{"formula": "tungsten(IV) sulfide", "case": "W recoil, 2H polytype, bonded to 6 S, 150-atom supercell at 0 K, r2SCAN+rVV10 lattice, recoil along [-1 0.73 0.27 -0.02], 55° off a bond direction, passing 0.8 Å from the W atom 3.1 Å ahead, single trajectory at 51.4 eV recoil", "xc": "r2SCAN molecular dynamics", "distance of the struck atom from its site (at 96 fs) [Å]": 2.96, "distance of the struck atom from its site (at 141.28 fs) [Å]": 3.06, "distance of the struck atom from its site (at 210.53 fs) [Å]": 2.73, "distance of the struck atom from its site (at 313.32 fs) [Å]": 2.18, "distance of the struck atom from its site (at 473.98 fs) [Å]": 1.76, "distance of the struck atom from its site (at 703.78 fs) [Å]": 2.09}
{"formula": "cubic boron nitride", "sg": "F-43m", "case": "N recoil, primary knock-on atom with 4 bonds to B, initial kinetic energy 56.3 eV, directed along [0.32 -0.48 1], 26° from head-on with a bonded neighbor, aimed 0.6 Å wide of the N atom 4.4 Å ahead, one 184-atom simulation at 0 K", "xc": "r2SCAN molecular dynamics", "distance of the struck atom from its site (at 2.43 fs) [Å]": 0.65, "distance of the struck atom from its site (at 3.7 fs) [Å]": 0.94, "distance of the struck atom from its site (at 5.16 fs) [Å]": 1.20, "distance of the struck atom from its site (at 8.13 fs) [Å]": 1.68, "distance of the struck atom from its site (at 11.37 fs) [Å]": 2.17, "distance of the struck atom from its site (at 17.13 fs) [Å]": 2.69}